YMgNiPd in F-43m / DFT (r2SCAN) / Bader volume averaged over Y sites 14.6 Å^3 / Bader volume averaged over Mg sites 6.3 Å^3 / Bader volume averaged over Ni sites 22.9 Å^3 / Bader volume averaged over Pd sites 27.8 Å^3
Mg23TeY6 in Fm-3m / DFT (r2SCAN) / Bader volume averaged over Y sites 22.0 Å^3 / Bader volume averaged over Mg sites 24.5 Å^3 / Bader volume averaged over Te sites 41.0 Å^3
CaAgScS3 in P21/m / DFT (r2SCAN) / Bader volume averaged over Ag sites 17.6 Å^3 / Bader volume averaged over Ca sites 13.7 Å^3 / Bader volume averaged over Sc sites 10.3 Å^3 / Bader volume averaged over S sites 27.2 Å^3
Cs2MgS4Ti in Fddd / r2SCAN+rVV10 / Bader volume averaged over Cs sites 40.0 Å^3 / Bader volume averaged over Mg sites 6.0 Å^3 / Bader volume averaged over Ti sites 10.1 Å^3 / Bader volume averaged over S sites 39.1 Å^3
Tl2SmDyS4 in P2/m / r2SCAN+rVV10 / Bader volume averaged over Tl sites 29.6 Å^3 / Bader volume averaged over Sm sites 17.6 Å^3 / Bader volume averaged over Dy sites 15.8 Å^3 / Bader volume averaged over S sites 29.3 Å^3
C9H12N2O3 in P-1 / r2SCAN+rVV10 / Bader volume averaged over C sites 8.6 Å^3 / Bader volume averaged over H sites 5.6 Å^3 / Bader volume averaged over O sites 16.9 Å^3 / Bader volume averaged over N sites 12.2 Å^3
F6FeHg in P-1 / r2SCAN+U / Bader volume averaged over Hg sites 18.8 Å^3 / Bader volume averaged over Fe sites 6.4 Å^3 / Bader volume averaged over F sites 14.5 Å^3
Br5KSrTl2 in Cmc2_1 / r2SCAN+rVV10 / Bader volume averaged over K sites 21.6 Å^3 / Bader volume averaged over Tl sites 33.8 Å^3 / Bader volume averaged over Sr sites 19.4 Å^3 / Bader volume averaged over Br sites 41.9 Å^3
NiPTi2 in P2_1/m / DFT (r2SCAN) / Bader volume averaged over Ti sites 10.2 Å^3 / Bader volume averaged over Ni sites 16.2 Å^3 / Bader volume averaged over P sites 18.8 Å^3
Cl4K6Te in Cmcm / r2SCAN+rVV10 / Bader volume averaged over K sites 22.8 Å^3 / Bader volume averaged over Te sites 68.1 Å^3 / Bader volume averaged over Cl sites 39.9 Å^3
BiCuNiSe3 in P2_12_12_1 / DFT (r2SCAN) / Bader volume averaged over Bi sites 26.0 Å^3 / Bader volume averaged over Cu sites 14.4 Å^3 / Bader volume averaged over Ni sites 13.6 Å^3 / Bader volume averaged over Se sites 25.6 Å^3
Ag3Ga in P-6m2 / DFT (r2SCAN) / Bader volume averaged over Ag sites 17.5 Å^3 / Bader volume averaged over Ga sites 15.7 Å^3
CuHfRbSeTe2 in Cmcm / r2SCAN+rVV10 / Bader volume averaged over Rb sites 26.8 Å^3 / Bader volume averaged over Cu sites 14.5 Å^3 / Bader volume averaged over Hf sites 14.4 Å^3 / Bader volume averaged over Te sites 40.6 Å^3 / Bader volume averaged over Se sites 29.4 Å^3
Al2InIr3 in P4/mmm / DFT (r2SCAN) / Bader volume averaged over Ir sites 21.6 Å^3 / Bader volume averaged over In sites 14.2 Å^3 / Bader volume averaged over Al sites 4.1 Å^3
RbTiF4 in Cmcm / r2SCAN+U / Bader volume averaged over Rb sites 25.6 Å^3 / Bader volume averaged over Ti sites 8.1 Å^3 / Bader volume averaged over F sites 16.1 Å^3
P2S3SbSc6 in C2/m / DFT (r2SCAN) / Bader volume averaged over Sc sites 11.0 Å^3 / Bader volume averaged over Sb sites 33.1 Å^3 / Bader volume averaged over P sites 27.5 Å^3 / Bader volume averaged over S sites 26.2 Å^3
Hf4NbC4 in I4/m / DFT (r2SCAN) / Bader volume averaged over Hf sites 12.6 Å^3 / Bader volume averaged over Nb sites 17.0 Å^3 / Bader volume averaged over C sites 13.7 Å^3
B2Mg3O8Pd in C2/m / DFT (r2SCAN) / Bader volume averaged over Mg sites 4.6 Å^3 / Bader volume averaged over Pd sites 11.0 Å^3 / Bader volume averaged over B sites 1.5 Å^3 / Bader volume averaged over O sites 13.4 Å^3
B2Ir7Sc3 in Cmmm / DFT (r2SCAN) / Bader volume averaged over Sc sites 9.7 Å^3 / Bader volume averaged over Ir sites 19.0 Å^3 / Bader volume averaged over B sites 5.4 Å^3
FeLa3O6 in Cmc2_1 / r2SCAN+U / Bader volume averaged over La sites 18.8 Å^3 / Bader volume averaged over Fe sites 10.5 Å^3 / Bader volume averaged over O sites 15.4 Å^3
B6Nd2Re3 in C2/c / DFT (r2SCAN) / Bader volume averaged over Nd sites 16.9 Å^3 / Bader volume averaged over Re sites 16.1 Å^3 / Bader volume averaged over B sites 9.1 Å^3
Ir3SiY2 in R-3m / DFT (r2SCAN) / Bader volume averaged over Y sites 13.8 Å^3 / Bader volume averaged over Ir sites 21.4 Å^3 / Bader volume averaged over Si sites 12.4 Å^3
Mn2ScSe6Tl3 in C2/m / DFT (r2SCAN) / Bader volume averaged over Tl sites 28.3 Å^3 / Bader volume averaged over Mn sites 11.9 Å^3 / Bader volume averaged over Sc sites 10.9 Å^3 / Bader volume averaged over Se sites 29.4 Å^3
Pb3Po2Br2 in C2/m / r2SCAN+rVV10 / Bader volume averaged over Pb sites 28.2 Å^3 / Bader volume averaged over Po sites 46.7 Å^3 / Bader volume averaged over Br sites 39.3 Å^3
AlIn2Mg in I-4m2 / DFT (r2SCAN) / Bader volume averaged over Mg sites 7.3 Å^3 / Bader volume averaged over In sites 28.5 Å^3 / Bader volume averaged over Al sites 23.4 Å^3
Al3Rh7 in C2/m / DFT (r2SCAN) / Bader volume averaged over Rh sites 17.3 Å^3 / Bader volume averaged over Al sites 5.0 Å^3
rhombohedral arsenic(III) telluride / r2SCAN+rVV10 / Bader volume averaged over As sites 20.4 Å^3 / Bader volume averaged over Te sites 33.6 Å^3
BaNi3Si2 in P6_3/mmc / DFT (r2SCAN) / Bader volume averaged over Ba sites 26.7 Å^3 / Bader volume averaged over Ni sites 14.0 Å^3 / Bader volume averaged over Si sites 16.1 Å^3
cubic Laves phase Ir2Y / DFT (r2SCAN) / Bader volume averaged over Y sites 13.9 Å^3 / Bader volume averaged over Ir sites 19.8 Å^3
beta-boric oxide in Cmc2_1 / DFT (r2SCAN) / Bader volume averaged over B sites 1.1 Å^3 / Bader volume averaged over O sites 11.7 Å^3
La6Ag2CN in P21/c / DFT (r2SCAN) / Bader volume averaged over La sites 26.0 Å^3 / Bader volume averaged over Ag sites 38.5 Å^3 / Bader volume averaged over C sites 18.7 Å^3 / Bader volume averaged over N sites 16.4 Å^3
CsPmCdSe3 in Cmcm / r2SCAN+rVV10 / Bader volume averaged over Cs sites 38.3 Å^3 / Bader volume averaged over Pm sites 19.2 Å^3 / Bader volume averaged over Cd sites 20.3 Å^3 / Bader volume averaged over Se sites 38.2 Å^3